With r2SCAN + T-matrix and Boltzmann transport, we obtain for Cr on Zn's site in ZnInGaO4 (R3m) (ordered model, charge +2, 2 unpaired electrons, no free-carrier scattering, 1e20 defects/cm³) (remark: this method missed its lab check on dopants that give free carriers; the defect's scattering is probably a little low; leaves out scattering by the defect's spin or reorientation; the real, disordered material conducts heat much less well) an average phonon-defect scattering rate at 0.5 THz of 0.022 ns⁻¹, an average phonon-defect scattering rate at 1 THz of 0.38 ns⁻¹, an average phonon-defect scattering rate at 1.5 THz of 2.6 ns⁻¹, an average phonon-defect scattering rate at 2 THz of 18 ns⁻¹, an average phonon-defect scattering rate at 3 THz of 47 ns⁻¹ and an average phonon-defect scattering rate at 4 THz of 61 ns⁻¹. Calculations on Hf(NEtMe)4 adsorbed on bare α-quartz SiO2(0001), closed by siloxane bridges (molecular adsorbate, areal density 0.70 nm⁻²) with HSE06-D3//r2SCAN+rVV10 (remark: not checked against measurements) yield an energy of adsorption, negative when adsorption is favorable of -0.93 eV. Calculations on the N_i defect in monoclinic HfO2 (P2_1/c, monoclinic) (charge +3, atom: Hf with 7 O at 1.99 to 2.30 Å and 1 N at 2.67 Å, 2.7 Å from the defect) with r2SCAN ΔSCF (remark: such values missed their lab check, which had only other elements; the frozen core may make Hf's shifts 10 to 20% too large) yield a Hf 4f core-level shift relative to the perfect crystal of 1.01 eV, an initial-state component of the hafnium 4f XPS chemical shift, referenced to the defect-free host of 1.03 eV and a final-state term of the Hf 4f CLS (referenced to the defect-free bulk) of -0.02 eV. Calculations on the reaction C6H13S* + H2 → HexSH + H* at a full inhibitor layer of hexanethiol (bound by HexSH → C6H13S* + ½ H2; 5.7 per nm²) on Ru(0001) (clean surface) (in-plane cell area 1.57 nm²) with RPBE//r2SCAN+rVV10 (remark: r2SCAN+rVV10 missed its lab check on layers' densities and losses; a higher saddle may lie on the way; a lower path may exist) yield an energy of the transition state with respect to the separated reactants of 1.29 eV and a largest barrier from a minimum on the path itself of 0.74 eV. Calculations on the reaction [CH3O3S]* + MoCl5 → Cl* + [CH3O3S]MoCl4* at a full inhibitor layer of methanesulfonic acid (bound by MeSO3H → CH3SO3* + ½ H2; 5.9 per nm²) on Mo(110) (clean surface) (in-plane cell area 1.54 nm²) with r2SCAN+rVV10 (remark: not checked against measurements; from a constrained structure, not a true saddle; includes a rearrangement of the surface; the top may be a constrained point on the way into the layer) yield an energy of the transition state with respect to the separated reactants of -0.50 eV.